Calculated properties

At the harmonic transition-state theory on r2SCAN+rVV10//rev-vdW-DF2 level, the reaction CH2NH2* → CHNH2* + H* on Si-terminated ZrSi2(021) (axes c < a < b) (remark: the same calculation in rev-vdW-DF2 missed its lab check on barriers) shows a decadic logarithm of the forward rate coefficient in s⁻¹ at 200 °C of 0.0, a decadic logarithm of the forward rate coefficient in s⁻¹ at 300 °C of 2.2, a decadic logarithm of the forward rate coefficient in s⁻¹ at 400 °C of 3.8 and a log10 of the reverse rate constant in s⁻¹ at 300 °C, per site at unit coverages of 3.3. According to transition-state theory on RPBE//r2SCAN+rVV10, the reaction NH2* + H* → NH* + H2(g) (elimination from an adsorbed fragment; the group's H leaves with the other site's H) at two neighbouring top atoms (Ga-NH2 and Ga-H) on otherwise hydrogen-covered GaN(0001) surface (fractional H surface coverage 0.75, slab supercell with 1.05 nm² surface area per side) (remark: not checked against measurements; the surface rearranged as it relaxed) has a lg(k/s⁻¹) at 700 °C of 4.6, a lg(k/s⁻¹) at 900 °C of 6.1 and a lg(k/s⁻¹) at 1100 °C of 7.2. At the DD-PBE0 level, Cl occupying the oxygen site in amorphous 4:2:3 In-Ga-Zn oxide (on a threefold O site with In neighbors at 2.05, 2.10 and 2.11 Å in the pristine host, Fermi energy at the conduction band edge, with respect to ½Cl2 and ½O2) (remark: a learned potential made the glass; not checked against measurements; one site in one model) shows a ΔEf (charge +1) of 2.12 eV. According to r2SCAN-D4//ωB97X-D3(BJ), the dipolar dissociation (DD) channel e⁻ + HNCO → [NH]⁻ + [CO]⁺ + e⁻ (gas phase) (parent molecule: isocyanic acid) (remark: not checked against measurements) has a thermochemical threshold Eth(0 K) of 17.60 eV. At the B3LYP-D4/C-PCM with 12 explicit outer waters level, [Bi(HO2)2(H2O)4]+ (solvent: water) (roughly octahedral, singlet, ligand bound by 2 O, protonated at O ×2; ligand, in any protonation state: peroxide) shows a ⟨r(Bi–O_lig)⟩ of 2.261 Å, a ⟨r(Bi–OH2)⟩ of 2.556 Å, a hydrogen-bond number NHB (donor: solute, acceptor: outer waters) of 7 and a number of hydrogen bonds accepted from outer-sphere water molecules of 6. At the ωB97M-V//ωB97X-D3(BJ) level, gas-phase bond cleavage in BiOCl⁻ yielding BiO + Cl⁻ (remark: not checked against measurements) shows a ΔE of dissociation at 0 K of 1.42 eV. According to optB88-vdW//rev-vdW-DF2, an adlayer of BH on Ir(111) (1.03 nm² cell) has a mean formation energy per adsorbate at 1.0 per nm², against BH3(g) and H2(g) of -2.07 eV, a mean formation energy per adsorbate at 3.9 per nm², against BH3(g) and H2(g) of -2.06 eV, a mean formation energy per adsorbate at 7.8 per nm², against BH3(g) and H2(g) of -2.03 eV, a mean formation energy per adsorbate at 9.7 per nm², against BH3(g) and H2(g) of -2.01 eV, a mean formation energy per adsorbate at 11.6 per nm², against BH3(g) and H2(g) of -1.97 eV and a mean formation energy per adsorbate at 13.6 per nm², against BH3(g) and H2(g) of -1.95 eV. At the r2SCAN+rVV10 level, a surface Hf atom (bonded to 6 O; 2.1 Å below the surface's top heavy atom) of bare amorphous HfO2 (remark: one small patch, and a learned potential made the glass) shows a minimum bond distance r_min(Hf–O) of 1.97 Å and a maximum Hf–O bond length of 2.52 Å. According to r2SCAN-D4//ωB97X-D3(BJ), the gas-phase dissociative electron attachment e⁻ + RuCl3Br → RuCl3⁻ + Br (remark: not checked against measurements; a ground state's spin is unsure) has a thermochemical threshold Eth(0 K) of -1.22 eV. According to r2SCAN-D4//ωB97X-D3(BJ), the dipolar dissociation (DD) channel e⁻ + PO2(OH) → [OH]⁻ + [PO2]⁺ + e⁻ (gas phase) (remark: not checked against measurements) has a thermochemical threshold Eth(0 K) of 13.60 eV. According to rev-vdW-DF2, the dissociation of adsorbed BHI2 into adsorbed BHI and I on Mo(321) (remark: not checked against measurements) has a ΔE_rxn (species adsorbed separately) of -3.20 eV. At the ωB97M-V//ωB97X-D3(BJ) level, the gas-phase ion-pair formation e⁻ + Ru(CO)3(py) → Ru(CO)2(py)⁻ + CO⁺ + e⁻ (py: pyridine) (remark: not checked against measurements) shows a thermochemical threshold Eth(0 K) of 14.80 eV. At the transition-state theory on rev-vdW-DF2//r2SCAN+rVV10 level, H2 adsorbed on TiN(111), with a full layer of O in the places of the next N, and H on one O in three, carrying the product of Mo(CO)6 → Mo(CO)5* + CO (surface cell area 0.93 nm², p = 10 Pa) (remark: not checked against measurements; the precursor's own reaction is doubtful) shows a log10 of the equilibrium fractional coverage by the intact molecule at 250 °C, ignoring reactions of -7.8. At the ωB97M-V/SMD//B3LYP-D4 level, the aqueous cleavage of the Si-O bond of Si(C2H5)(OH)2-OSiH3 (a cluster model of a low-k film or a silane's monolayer) by water (3 further explicit waters, in pure water, associative path) (remark: this method missed its lab check) shows a gas-phase electronic energy component of the Gibbs free energy of activation at 25 °C of 30.9 kJ/mol, a contribution of implicit solvation to the free energy of activation at 25 °C of 11.0 kJ/mol, a vibrational zero-point term in the activation Gibbs energy at T = 25 °C of 15.7 kJ/mol, a thermal enthalpy term in the activation free energy at 25 °C of -6.6 kJ/mol and an entropic barrier −TΔS‡ at 25 °C of 59.9 kJ/mol. According to DFT (PBEsol), platinum substituting for carbon (Pt_{C}) in 4H-carborundum (4H polytype, quasicubic carbon site, +2 charge state) (remark: from a small supercell, whose images affect the defect strongly) has a minimum principal value of the onsite force-constant tensor Φii of the platinum atom of 19.3 eV/Å², an on-site force constant of Pt along the intermediate principal axis of 19.3 eV/Å² and an on-site force constant of Pt along the stiffest direction of 21.8 eV/Å². According to ωB97X-D3(BJ), the reactant complex of the gas-phase oxidative addition Rh(C2H4)Cp + HI → RhH(C2H4)CpI (spin-zero state) has an entropy with respect to the infinitely separated reactants (298 K, 1 bar) of -137.4 J/(mol K) and a Hirshfeld fragment charge (first reactant) of -0.16 e.